Computed values

1. amorphous InGaZnO4, O atom (bonded to 1 In, 1 Ga and 1 Zn; 3.11 Å from the defect) at interstitial H (charge -1; as H on metal; nearest metals Zn at 1.7 Å, Ga at 1.7 Å, Zn at 2.7 Å, Ga at 3.2 Å and Ga at 3.2 Å): HSE06 on r2SCAN geometries (remark: such values missed their lab check; a learned potential made the glass; usually not the lowest form at this charge) nuclear quadrupole coupling constant C_Q of ¹⁷O 5.22 MHz